Q: What does DFT (r2SCAN) give for Co₂ZnGa (space group P4/mmm)?
A: The mean ε2 over 800–2500 nm (interband only, no Drude term) is 29.

Q: What does DFT (r2SCAN) give for SrCaGa₄ (space group Imm2)?
A: The mean ε2 over 800–2500 nm (interband only, no Drude term) is 26.

Task: estimate the DFT (r2SCAN) result for WPd9Zn2 (space group P4/mmm).
Answer: mean ε2 over 800–2500 nm (interband only, no Drude term) 50

Task: estimate the r2SCAN+rVV10 result for LaAuBi₂ (space group I4/mmm).
Answer: mean ε2 over 800–2500 nm (interband only, no Drude term) 29

Task: estimate the DFT (r2SCAN) result for PdCuAg₄ (space group C2/m).
Answer: mean ε2 over 800–2500 nm (interband only, no Drude term) 4.8

Q: What does DFT (r2SCAN) give for Y₂ScPt₃Si₄ (space group P4̄m2)?
A: The mean ε2 over 800–2500 nm (interband only, no Drude term) is 25.

Q: What does DFT (r2SCAN) give for HfPt₂Au (space group Pmmn)?
A: The mean ε2 over 800–2500 nm (interband only, no Drude term) is 20.

Task: estimate the DFT (r2SCAN) result for VW₅Cr₄ (space group P4/mmm).
Answer: mean ε2 over 800–2500 nm (interband only, no Drude term) 48

Q: What does DFT (r2SCAN) give for Ba₂In₃Sn₂ (space group C2/m)?
A: The mean ε2 over 800–2500 nm (interband only, no Drude term) is 35.

Q: What does DFT (r2SCAN) give for HfAgIn2 (space group P4/mmm)?
A: The mean ε2 over 800–2500 nm (interband only, no Drude term) is 19.

Task: estimate the DFT (r2SCAN) result for HfTaIr2 (space group P4/mmm).
Answer: mean ε2 over 800–2500 nm (interband only, no Drude term) 20

Task: estimate the DFT (r2SCAN) result for Ca2MgCu3Sn4 (space group P-4m2).
Answer: mean ε2 over 800–2500 nm (interband only, no Drude term) 22

Task: estimate the DFT (r2SCAN) result for SrCu₅P₃ (space group Cmcm).
Answer: mean ε2 over 800–2500 nm (interband only, no Drude term) 21

Task: estimate the DFT (r2SCAN) result for Sc2HfCo2 (space group C2/c).
Answer: mean ε2 over 800–2500 nm (interband only, no Drude term) 41

Task: estimate the r2SCAN+rVV10 result for SnSbAs (space group P3m1).
Answer: mean ε2 over 800–2500 nm (interband only, no Drude term) 60

Q: What does DFT (r2SCAN) give for La₂CuZn₁₆ (space group R3m)?
A: The mean ε2 over 800–2500 nm (interband only, no Drude term) is 50.